Calculated properties

compound	symmetry	case	method	EA [eV]	experiment
chalcopyrite ZnGeP₂	I4̄2d	(110)-oriented surface, film 3.9 angstroms in thickness	hybrid DFT (HSE06)	4.14	ZnGeP2 (I-42d): electron affinity 3.58 eV
Sc₂TiSiO₇	Cm	(010)-oriented surface, film 8.7 angstroms in thickness	hybrid DFT (HSE06)	1.82	-
stishovite (SiO₂)	-	(001)-oriented surface, film 16.2 angstroms in thickness	HSE06@PBE	3.73	SiO2 (phase not stated): electron affinity 0.9 eV
wurtzite InAs	P63mc	(10-10) surface, 7.5 Å film	hybrid DFT (HSE06)	3.92	InAs (cubic, F-43m): electron affinity 4.9 eV
ordered Hf₀.₅Zr₀.₅O₂	P2₁/m	(010)-oriented surface, film 3.6 angstroms in thickness	hybrid DFT (HSE06)	1.84	-
ordered LiBiSe₁.₅S₀.₅	Imm2	(100)-oriented surface, film 11.2 angstroms in thickness	RPBE	3.83	-
vacancy-ordered double perovskite Rb2TeCl6	Fm-3m	(111) surface, 6.1 Å film	HSE06@PBE	3.11	-
indium phosphide InP	-	(110)-cut slab, around 8 angstroms thick, outermost phosphorus swapped out for nitrogen	DFT (PBE)	4.63	-
hexagonal InN	-	(101̄0)-oriented surface, film 12.4 angstroms in thickness	DFT (PBE)	4.91	InN (P63mc): electron affinity 5.8 eV (approximate value)
indium gallium phosphide InGa₂P₃	Imm2	(010)-oriented surface, film 17.7 angstroms in thickness	optB88-vdW	4.39	-
B₂PSb	P3m1	(112̄0)-oriented surface, film 3.5 angstroms in thickness	revPBE	4.17	-
lanthanum lutetium oxide LaLuO₃	P3m1	(112̄0)-oriented surface, film 5.6 angstroms in thickness	DFT (PBE)	1.50	-
rutile HfO₂	P4₂/mnm	(100)-oriented surface, film 12.1 angstroms in thickness	DFT (PBE)	3.69	HfO2 (phase not stated): electron affinity 2.5 eV
indium gallium aluminum arsenide InGaAlAs₃	-	(100)-cut slab, film thickness ca. 8 Å, Miller indices {100} referred to the underlying tetragonal lattice	r2SCAN+D3(BJ)	4.01	-
Ge₂NBr	Pmn2₁	two-dimensional structure, N = 2 layers	r2SCAN+rVV10	4.40	-
potassium yttrium sulfide KYS₂	R3̄m	(112̄0)-oriented surface, film 4.1 angstroms in thickness	hybrid DFT (HSE06)	1.99	-